Simulation summary

Task: estimate the ωB97X-D3(BJ) result for the gas-phase oxidative addition RhCl(CO) + Si2H6 → Rh(SiH3)2Cl(CO).
Answer: cleaved Si-Si bond distance in the product 3.06 Å, residual Mayer bond order of the cleaved Si-Si bond in the product 0.10, Rh–Si internuclear separation for the product's new bond 2.29 Å and charge on the rhodium centre in the product by Hirshfeld partitioning 0.23 e

Task: estimate the ωB97X-D3(BJ) result for the gas-phase silylation SiH3Cl + SiH4 → Si2H6 + HCl.
Answer: Si-Si distance (new bond in the first product) 2.33 Å, Si-Si Mayer bond order (new bond in the first product) 0.95, Hirshfeld atomic charge of the silicon at the reaction centre in the first product 0.20 e, H-Cl bond length in the second product (bond formed by the reaction) 1.28 Å and MBO(H–Cl) for the new bond in the second product 0.99

Task: estimate the B3LYP-D4/C-PCM result for aqueous Si(OH)3-SiH3 (before any attack on the bond shown by the dash).
Answer: silicon–silicon separation along the bond to the leaving group 2.341 Å

Task: estimate the B3LYP-D4/C-PCM result for the second intermediate in the aqueous cleavage of the Si-Si bond of Si(SiH3)F2-SiH3 (a cluster model of silicon) by HF (6 further explicit waters, etchant at 1 mol/L, associative path; at this point: with the bond broken and a new group on the center).
Answer: silicon–silicon separation along the bond to the leaving group 3.704 Å

Q: What does B3LYP-D4/C-PCM give for the first intermediate in the aqueous cleavage of the Si-Si bond of SiF2-Si on an edge of a ten-atom cage cut from silicon and capped with H, as on a (100) face (a cluster model of silicon) by water (3 further explicit waters, in pure water, associative path; at this point: adduct)?
A: The silicon–silicon separation along the bond to the leaving group is 2.359 Å, the new-bond length d(Si–O) is 1.716 Å and the entering group–reaction centre–leaving group bond angle is 121 °.

Task: estimate the B3LYP-D4/C-PCM result for the first intermediate in the aqueous cleavage of the Si-Si bond of SiH2(OH)-SiF3 (a cluster model of silicon) by HF (3 further explicit waters, etchant at 1 mol/L, associative path; at this point: adduct).
Answer: silicon–silicon separation along the bond to the leaving group 2.520 Å, new-bond length d(Si–F) 1.720 Å and entering group–reaction centre–leaving group bond angle 179 °

Q: What does B3LYP-D4/C-PCM give for the second transition state in the aqueous cleavage of the Si-Si bond of SiH(OH)-SiH2 in the ring SiH(OH)(SiH2)4 (a cluster model of amorphous silicon) by HF (3 further explicit waters, etchant at 1 mol/L, associative path; at this point: Si-Si breaks)?
A: The silicon–silicon separation along the bond to the leaving group is 3.467 Å and the imaginary frequency magnitude is 56 cm^-1.

Task: estimate the B3LYP-D4/C-PCM result for the intermediate in the aqueous cleavage of the Si-Si bond of SiH(OH)2-SiH3 (a cluster model of silicon) by F⁻ (3 further explicit waters, etchant at 1 mol/L, associative path; at this point: adduct).
Answer: silicon–silicon separation along the bond to the leaving group 2.360 Å, new-bond length d(Si–F) 1.771 Å and entering group–reaction centre–leaving group bond angle 87 °

Q: What does B3LYP-D4/C-PCM give for the second transition state in the aqueous cleavage of the Si-Si bond of SiH(GeH3)(SiH3)-SiH3 (a cluster model of SiGe) by OH⁻ (3 further explicit waters, etchant at 1 mol/L, associative path; at this point: Si-Si breaks)?
A: The silicon–silicon separation along the bond to the leaving group is 2.984 Å and the imaginary frequency magnitude is 88 cm^-1.

Task: estimate the B3LYP-D4/C-PCM result for the fourth intermediate in the aqueous cleavage of the Si-Si bond of SiH2(OH)-Si(OH)3 (a cluster model of silicon) by HF2⁻ (3 further explicit waters, etchant at 1 mol/L, associative path; at this point: with the bond broken and a new group on the center).
Answer: silicon–silicon separation along the bond to the leaving group 5.099 Å

Q: What does B3LYP-D4/C-PCM give for the first transition state in the aqueous cleavage of the Si-Si bond of Si(OH)3-SiH3 (a cluster model of silicon) by OH⁻ with N(CH3)4⁺ (3 further explicit waters, etchant at 1 mol/L, its parts already together, associative path; at this point: Si-O forms)?
A: The silicon–silicon separation along the bond to the leaving group is 2.336 Å, the imaginary frequency magnitude is 139 cm^-1, the d(Si–O) of the forming bond is 2.421 Å and the ∠(incoming group···central atom–leaving group) is 76 °.

Task: estimate the ωB97X-D3(BJ) result for gaseous Si(SiH3)F2 (name: difluoro(silyl)silicon).
Answer: interatomic distance d(Si-Si) 2.358 Å, Si–F interatomic distance (central atom to ligand) 1.606 Å, F-Si-F angle (at the central atom) 106 degrees and F-Si-Si angle (at the central atom) 109 degrees

Q: What does B3LYP-D4/C-PCM give for the second transition state in the aqueous oxidation of the Si-Si bond of SiF3-Si(SiH3)3 (a cluster model of silicon) by peracetic acid (3 further explicit waters, etchant at 1 mol/L, multistep oxidation; at this point: Si-O forms, Si-Si breaks, O-O breaks and H transfer)?
A: The silicon–silicon separation along the bond to the leaving group is 2.426 Å and the imaginary frequency magnitude is 442 cm^-1.

Task: estimate the B3LYP-D4/C-PCM result for the third transition state in the aqueous cleavage of the Si-Si bond of SiH2(OH)-SiH2CH3 (a cluster model of carbon-doped silicon) by F⁻ (3 further explicit waters, etchant at 1 mol/L, associative path; at this point: 2 H transfers).
Answer: silicon–silicon separation along the bond to the leaving group 4.162 Å and imaginary frequency magnitude 915 cm^-1

Task: estimate the B3LYP-D4/C-PCM result for the intermediate in the aqueous cleavage of the Si-Si bond of SiH(SiH3)2-SiH3 (a cluster model of silicon) by H2F3⁻ (3 further explicit waters, etchant at 1 mol/L, associative path; at this point: adduct).
Answer: silicon–silicon separation along the bond to the leaving group 2.466 Å, new-bond length d(Si–F) 1.954 Å and entering group–reaction centre–leaving group bond angle 176 °

Q: What does B3LYP-D4/C-PCM give for the first transition state in the aqueous oxidation of the Si-Si bond of SiH2(OH)-SiH2OH (a cluster model of silicon) by H2O2 (3 further explicit waters, etchant at 1 mol/L, multistep oxidation; at this point: Si-O forms and 3 H transfers)?
A: The silicon–silicon separation along the bond to the leaving group is 2.362 Å, the imaginary frequency magnitude is 500 cm^-1, the d(Si–O) of the forming bond is 1.882 Å and the ∠(incoming group···central atom–leaving group) is 92 °.

Task: estimate the B3LYP-D4/C-PCM result for the fifth transition state in the aqueous cleavage of the Si-Si bond of SiH2(OH)-Si(OH)3 (a cluster model of silicon) by HF2⁻ (3 further explicit waters, etchant at 1 mol/L, associative path; at this point: 2 H transfers).
Answer: silicon–silicon separation along the bond to the leaving group 4.411 Å and imaginary frequency magnitude 802 cm^-1

Q: What does ωB97X-D3(BJ) give for gas-phase silyl group transfer between SiH(CH3)3 and Si2H6 producing CH3SiH(CH3)SiH3 and SiH3CH3?
A: The Si-Si distance (new bond in the first product) is 2.33 Å, the Si-Si Mayer bond order (new bond in the first product) is 0.94, the Hirshfeld atomic charge of the silicon at the reaction centre in the first product is 0.26 e, the Si-C bond length in the second product (bond formed by the reaction) is 1.87 Å, the MBO(Si–C) for the new bond in the second product is 1.10 and the q_Hirshfeld(Si) in product 2 is 0.31 e.

Q: What does B3LYP-D4/C-PCM give for the second intermediate in the aqueous cleavage of the Si-Si bond of Si(SiH3)2(OH)-SiH3 (a cluster model of silicon) by F⁻ with NH4⁺ (3 further explicit waters, etchant at 1 mol/L, its parts already together, associative path; at this point: with the bond broken and a new group on the center)?
A: The silicon–silicon separation along the bond to the leaving group is 4.133 Å, the new-bond length d(Si–F) is 1.657 Å and the entering group–reaction centre–leaving group bond angle is 92 °.

Task: estimate the B3LYP-D4/C-PCM result for the second transition state in the aqueous cleavage of the Si-Si bond of Si(GeH3)2(OH)-SiH3 (a cluster model of SiGe) by HF (3 further explicit waters, etchant at 1 mol/L, associative path; at this point: Si-Si breaks and 2 H transfers).
Answer: silicon–silicon separation along the bond to the leaving group 3.523 Å and imaginary frequency magnitude 65 cm^-1

Q: What does ωB97X-D3(BJ) give for the gas-phase oxidative addition Ru(PhEt) + Si2H6 → Ru(PhEt)(SiH3)2 (PhEt: ethylbenzene) (remark: a species has a lower, rearranged form; the bond is only partly broken in the product; a species is a high-lying triplet, not what would really form)?
A: The cleaved Si-Si bond distance in the product is 2.80 Å, the residual Mayer bond order of the cleaved Si-Si bond in the product is 0.32, the Ru-Si distance (shorter new bond in the product) is 2.37 Å, the Ru-Si Mayer bond order (shorter new bond in the product) is 0.84, the Ru-Si distance (longer new bond in the product) is 2.38 Å and the Ru-Si Mayer bond order (longer new bond in the product) is 0.82.

Q: What does B3LYP-D4/C-PCM give for the first intermediate in the aqueous cleavage of the Si-Si bond of SiH3-SiH3 (a cluster model of silicon) by OH⁻ (3 further explicit waters, etchant at 1 mol/L, associative path; at this point: adduct)?
A: The silicon–silicon separation along the bond to the leaving group is 2.355 Å, the new-bond length d(Si–O) is 1.913 Å and the entering group–reaction centre–leaving group bond angle is 94 °.

Q: What does B3LYP-D4/C-PCM give for the second intermediate in the aqueous cleavage of the Si-Si bond of Si(OH)3-SiH3 (a cluster model of silicon) by OH⁻ with N(CH3)4⁺ (3 further explicit waters, etchant at 1 mol/L, its parts already together, associative path; at this point: with the bond broken and a new group on the center)?
A: The silicon–silicon separation along the bond to the leaving group is 4.412 Å.

Q: What does B3LYP-D4/C-PCM give for the first transition state in the aqueous oxidation of the Si-Si bond of Si(SiH3)3-SiH3 (a cluster model of silicon) by HO2⁻ (3 further explicit waters, etchant at 1 mol/L, multistep oxidation; at this point: Si-O forms)?
A: The silicon–silicon separation along the bond to the leaving group is 2.340 Å and the imaginary frequency magnitude is 36 cm^-1.